Computed values

When CrB-type scandium monosilicide (at p = 5 GPa) is calculated with DFT-r2SCAN, the density of states N(E) averaged over approximately EF ± 0.2 eV is 0.468 states/eV per atom and the mean carrier speed at the Fermi energy is 4.728 10⁵ m/s.
We ran WC on half-Heusler MgPtSb (space group F-43m) (+1% biaxial strain in the (110) plane) and found that its density of states N(E) averaged over approximately EF ± 0.2 eV is 0.419 states/eV per atom, its mean carrier speed at the Fermi energy is 7.740 10⁵ m/s, its energy relative to the unstrained structure is 1.978 meV/atom and its mean in-plane normal stress in the tension-positive convention is 1.450 GPa.
We ran SCAN on CrRu₂Zn (space group Fm3̄m) (at p = 10 GPa) and found that its density of states N(E) averaged over approximately EF ± 0.2 eV is 0.519 states/eV per atom and its mean carrier speed at the Fermi energy is 3.166 10⁵ m/s.
We ran optB86b-vdW on Nb₃W₂Mo₂ (space group R3̄m) and found that its density of states N(E) averaged over approximately EF ± 0.2 eV is 0.539 states/eV per atom.
When CrB-type yttrium monosilicide ([100] axis strained uniaxially by +0.8%) is calculated with AM05, the density of states N(E) averaged over approximately EF ± 0.2 eV is 0.535 states/eV per atom and the mean carrier speed at the Fermi energy is 4.333 10⁵ m/s.
We ran DFT-PBEsol on VMoSi₂ (space group Pmm2) and found that its density of states N(E) averaged over approximately EF ± 0.2 eV is 0.670 states/eV per atom, its mean carrier speed at the Fermi energy is 3.758 10⁵ m/s, its G_Hill is 56.18 GPa, its VRH Young's modulus is 153.8 GPa, its ħω_p (directional average) is 4.927 eV and its directionally averaged resistivity–mean free path product is 9.470 10⁻¹⁶ Ω m².
When Cd₂Sn₂SeTe₃ (space group R3m) (cell parameters taken from Pb₂Sn₂SeTe₃) is calculated with rev-vdW-DF2 (remark: doubtful: the cells may differ in a second way, such as a distortion that only some of them made, so their differences needn't come from the stated change), the density of states N(E) averaged over approximately EF ± 0.2 eV is 0.061 states/eV per atom.
When Ta₃Se (space group Pm3̄n) is calculated with WC, the density of states N(E) averaged over approximately EF ± 0.2 eV is 0.514 states/eV per atom.